formula & symmetry & case & theory & result \\
\hline
fluorite-type NiSi$_2$ & - & under uniaxial strain of -0.8% in the [001] direction & PET-OMAD-S (machine-learned potential) & lowest optical phonon at the zone centre (negative if imaginary) 312.9 cm⁻¹ \\
wurtzite BP & P63mc & - & WC & lowest optical phonon at the zone centre (negative if imaginary) 210.9 cm⁻¹ \\
BaCdFeH$_6$ & F-43m, no. 216 & lattice fixed to that of BaSrFeH$_6$ & DFT-PBEsol & lowest optical phonon at the zone centre (negative if imaginary) -64.50 cm⁻¹; mean electronic relative permittivity 8.121 \\
As & Cmce, no. 64 & at 0.5 gigapascals & PBE+D3(BJ) & lowest optical phonon at the zone centre (negative if imaginary) -29.95 cm⁻¹ \\